Calculated properties

* cobalt nickel silicide CoNiSi4 (R-3m, No. 166): DFT (PBEsol) shear modulus μ 82 GPa, E 215 GPa
* Y2GeO5 (C2/c, No. 15): DFT (r2SCAN) mass per unit volume 4.86 g cm⁻³, energy relative to competing phases -2 meV atom⁻¹, crystal binding energy relative to isolated atoms 6.47 eV atom⁻¹; vs measured: Y2GeO5 (phase not stated): density 4.83 g/cm³
* Mg2Te3O8 (C2/c, No. 15): hybrid DFT (HSE06) calculated minimum direct energy gap 4.89 eV
* VOCl (Pmmn): r2SCAN+rVV10 layer exfoliation energy 14.9 meV/Å²
* TiGeO4 (Cmmm): DFT (r2SCAN) (remark: the crystal is unstable) energy cost of O2 loss 5.36 eV per molecule
* Ag2InGaO4 (P-3m1): DFT (r2SCAN) (remark: no self-trapped carrier was found) self-trapping energy of the hole polaron 0.00 eV
* strontium magnesium zinc telluride SrMg3Zn12Te16 (I-4m2, No. 119), (100)-oriented surface: DFT (r2SCAN) surface energy γ 0.29 J/m²
* MgCu2SiSe4 (I-42m, No. 121): r2SCAN+rVV10 net magnetization 0.00 μB/atom
* intermetallic LaMg6Zn2 (P4/mmm, No. 123): DFT (r2SCAN) enthalpy of formation -0.16 eV atom⁻¹
* zirconium tin molybdenum oxide Zr3SnMo8O32 (C2, No. 5): r2SCANh mean atomic volume 12.9 A^3/atom
* calcium cobalt oxide Ca3Co2O7 (Cmc2_1, No. 36): DFT (r2SCAN) particle flatness (Wulff model) 1.08
* Ca3Al2As4 (C2/c), (100) surface: r2SCAN+rVV10 surface energy γ 0.81 J/m²